Simulation summary

Fe9ZnSi2 in No. 139 | r²SCAN | imaginary part of the interband dielectric function at 0.5 eV: 59 | imaginary part of the interband dielectric function at 0.75 eV: 34 | imaginary part of the interband dielectric function at 1 eV: 22 | imaginary part of the interband dielectric function at 1.25 eV: 20 | imaginary part of the interband dielectric function at 1.5 eV: 19 | imaginary part of the interband dielectric function at 2 eV: 24
Sc3Ni7Ga2 in No. 166 | r²SCAN | imaginary part of the interband dielectric function at 0.5 eV: 87 | imaginary part of the interband dielectric function at 0.75 eV: 62 | imaginary part of the interband dielectric function at 1 eV: 44 | imaginary part of the interband dielectric function at 1.25 eV: 35 | imaginary part of the interband dielectric function at 1.5 eV: 34 | imaginary part of the interband dielectric function at 2 eV: 16
BaCa3Pt in No. 221 | r²SCAN | imaginary part of the interband dielectric function at 0.5 eV: 27 | imaginary part of the interband dielectric function at 0.75 eV: 23 | imaginary part of the interband dielectric function at 1 eV: 18 | imaginary part of the interband dielectric function at 1.25 eV: 18 | imaginary part of the interband dielectric function at 1.5 eV: 20 | imaginary part of the interband dielectric function at 2 eV: 9.6
LaCuSi2 in Cmcm | r²SCAN | imaginary part of the interband dielectric function at 3 eV: 14 | imaginary part of the interband dielectric function at 5 eV: 7.9